Q: What does r2SCAN+D3(BJ) give for neutral Ga_Al in ordered Ga0.75Al0.25P (I2_12_12_1) (relative to the pure elements, supercell of 32 atoms) (remark: doubtful: it includes the strain energy of another functional's geometry)?
A: The defect formation energy is 0.40 eV.

Task: estimate the DFT-PBEsol result for the (001) surface of PtPu2 (Pnma) (film thickness 4.6 Å).
Answer: mean nearest-neighbour distance 2.796 Å, separation of the film's two opposite outermost atomic planes 2.874 Å and minimum distance between any two atoms 2.796 Å

Task: estimate the PET-MAD-S 1.6 (machine-learned potential) result for Zn_Ga in Ga3Sc10As3 (P-62m) (1 out of 6).
Answer: ΔE_sub 1.05 eV

Task: estimate the rVV10 result for L21 AlCo2Nb (remark: doubtful).
Answer: spin polarization P close to the Fermi level 25.61 %

Q: What does DFT-PBEsol give for ordered Nb3Al0.5Ga0.5C (Amm2)?
A: The volume per atom is 14.6 Å^3/atom.

Q: What does DFT (LDA) give for neutral V_Pd (site 2 of 3) in AlPd3 (P4/mbm) (supercell of 32 atoms)?
A: The mean density of states in a window of roughly ±0.4 eV centred on EF is 0.576 states/eV per atom.

Task: estimate the r2SCAN+rVV10 result for Ru_In in InSiTe3 (P-31m) (1 out of 6).
Answer: calculated largest Eg near the Fermi energy 0.457 eV and calculated energy gap between occupied and unoccupied states 0.000 eV

Task: estimate the HSE06+D3 result for a 2D form of ordered MoS1.5Te0.5 (C2/m) (3 monolayers) (remark: doubtful).
Answer: electron affinity 3.56 eV

Task: estimate the PET-MAD-S 1.6 (machine-learned potential) result for the (11-20) surface of Pt2RhRu3 (P3m1) (film thickness 4.1 Å).
Answer: surface energy per unit area 2.71 J m-2

Task: estimate the HISS result for the (100) surface of Ga2Ti2Y (I4/mmm) (film thickness 6.0 Å).
Answer: largest local magnetic moment (spin contribution) 1.675 Bohr magnetons

Q: What does MACE-MPA-0 (machine-learned potential) give for the (001) surface of Mo8WNb3 (Immm) (film thickness 4.7 Å)?
A: The surface energy per unit area is 3.38 J m-2.

Q: What does DFT-PBEsol give for neutral Cd_Mg in ordered Mg0.4Cd0.2Zn0.4O (R-3m) (supercell of 40 atoms)?
A: The calculated largest Eg near the Fermi energy is 1.038 eV and the calculated energy gap between occupied and unoccupied states is 1.038 eV.

Task: estimate the DFT-HSE06 result for Cd3HgS4 (Pmn21).
Answer: volume per atom 25.7 Å^3/atom

Q: What does HISS give for a neutral Sn-on-Ge antisite in a sheet of Ge2SnF8 (33-atom cell) (remark: doubtful)?
A: The IP is 8.04 eV.

Task: estimate the DFT-r2SCAN result for neutral V_Cu (next to 12 Cu) in ZnCu7 (Fm-3m) (supercell of 32 atoms).
Answer: mean outward displacement of first-shell atoms from the defect site -0.026 Å and largest host-atom relaxation distance 0.026 Å

Q: What does DFT-r2SCAN give for the (100) surface of ordered Cd0.25Hg0.5Zn0.25S (I-42m) (film thickness 11.5 Å)?
A: The calculated Eg is 1.08 eV.